tetragonal CoPd5As (space group P4/mmm), neutral vacant As site, 28-site supercell by GGA-PBEsol -> density of states within about 0.4 eV of the Fermi level 0.996 states/eV per atom, net spin moment of the cell 0.000 μB, largest spin moment on one atom 2.215 μB
trigonal ordered W0.5Mo0.5AlN2 (space group P3m1), (11-20) slab, 4.5 Å thick film by GGA-PBEsol -> ionization potential 3.66 eV
monoclinic Cd5ZnTe6 (space group Pm), Te-site P (site 5 of 6), substituted fraction x = 1/12 by r²SCAN -> calculated widest gap near the Fermi level 1.213 eV, calculated gap between filled and empty levels 0.000 eV
Hf2NiC (space group Cmcm) by PET-OMat-S (machine-learned potential) -> volume 14.5 Å³/atom